crystal; space group; system; method; remark; result
orthorhombic Na₂POF₅; Imm2; -; SevenNet-0 (machine-learned potential); -; volume 15.2 Å³/atom
orthorhombic Rb₂K₂SeS; Pmn2₁; -; r2SCAN meta-GGA; -; ΔEf -1.27 eV/atom
In4GaPAs4; Imm2; -; HSE06 hybrid DFT; -; ΔEf -0.36 eV/atom
monoclinic WMo₂S₄Te₂; Cm; +2% strain along the [010] axis, no transverse cell relaxation; r2SCAN+D3(BJ); -; calculated lowest direct bandgap 1.323 eV
tetragonal CdZnPb₂Bi₄; I4̄; -; r2SCAN+SOC; -; calculated band gap Eg 0.00 eV
monoclinic Sr₃Ca₃GeO₈; C2/m; -; r2SCAN+D3(BJ)-ATM; doubtful: it includes the strain energy of another functional's geometry; enthalpy of mixing ΔH_mix from the Fm3̄m end members Ca₆GeO₈ and Sr₆GeO₈ 33.67 meV per atom
hexagonal W₂AlC; P6₃/mmc; -; r2SCAN meta-GGA; without LO-TO splitting; highest Γ-point phonon frequency 691 cm-1
tetragonal Rh₂PdZn₃; P4/mmm; -; HSE06 hybrid DFT; -; lowest optical-branch frequency at the BZ center (negative for an imaginary mode) 102.5 cm-1
monoclinic ZnNS₃; C2/m; -; r2SCAN+D3(BJ); -; ΔEf 0.07 eV/atom
MgHf2Pd3; P4/mmm; -; HISS; -; volume 17.8 Å³/atom
CdSc2O4; P-42m; -; GGA-PBEsol; -; "C13 63.29 GPa; C33 84.34 GPa; C44 27.65 GPa; Poisson's ratio (Hill) 0.369"
cubic MgZrF₆; Fm3̄m; -; HSE06 hybrid DFT; -; ΔEf -3.89 eV/atom